First-principles data

a-In-Sn-O (In:Sn = 5:1) containing an H_i defect, one H–In bond (1.83 Å) and one H–Sn bond (1.95 Å), first O neighbour of H at 2.13 Å, defect in the -1 charge state by DFT-r2SCAN (remark: a learned potential made the glass; this method's wavenumbers just missed their lab check) → top harmonic frequency among the H vibrations 1383 cm⁻¹, Bader charge on H -0.39 e
hydroxylated anatase TiO$_2$(001), OH_t density = 4.7 nm⁻² (t = terminal), reaction O-H* + TiBr4 → O-TiBr3* + HBr (first ligand exchange), lateral cell area of 1.28 nm² by ωB97M-V//r²SCAN+rVV10 (remark: r2SCAN+rVV10 missed its lab check on barriers; a lower path may exist; other bonds change too) → activation barrier relative to the adsorbed state 0.98 eV, overall activation energy, largest rise from any state to a later one, with desorption included 0.98 eV
OH-terminated α-Al$_2$O$_3$(1$\bar{1}$02) with terminal and bridging OH densities of 4.1 and 4.1 nm⁻², respectively, surface Al atom (bonded to 5 O, and to Cl of the adsorbate; 1.6 Å below the adsorbate-free surface's top heavy atom) beside reacted SiCl4 (split into Cl3Si (on O) and Cl (on Al)), adsorbed at a surface density of 0.82 × 10¹⁴ per cm² by r²SCAN ΔSCF on r²SCAN+rVV10 geometries (remark: its lab check passed, but had no case like this; its calibration, in a metal, may not carry over; other products may be lower) → binding energy E$_b$ of the aluminum 2p3/2 level with respect to the vacuum level of the surface without adsorbates (calibrated to one measured line) 79.27 eV
Al2O3 on GaN(0001), O atom (bonded to 1 H at 0.97 Å and 2 Al at 1.81 to 2.01 Å; bonded to the added H; 2.9 Å into the amorphous Al2O3 from the interface at the Ga face (0001) of GaN) at interstitial H (charge +1; 2.6 Å into the amorphous Al2O3 from the interface at the Ga face (0001) of GaN) in a stack by HSE06 ΔSCF (remark: atoms' shifts narrowly missed their lab check; one small model of the interface; the glass has partly ordered) → O 1s core-level shift with respect to the mean binding energy in the interior of a-Al$_2$O$_3$ without the defect 1.95 eV